Calculations on CdAlSbS in I2₁2₁2₁ with HSE06 yield a formation energy of -0.53 eV/atom.
Calculations on the (0 1 2) facet of Zr₂NiCu in P2₁/m (NSP calculation) with r2SCAN yield a surface energy of 1.78 J/m2.
Calculations on AgZn₂GaS₄ in I4̄2m with r2SCAN yield a volume of 20.5 Å³/atom.
With r2SCAN, we obtain for Mn₃CoSi₄ in R3 a largest atomic moment of 2.11 μB, a magnetisation of 0.79 T, a size of the spin polarisation at Fermi level of 57 % and a lead of parallel spins over the best other order of 34 meV per magnetic atom.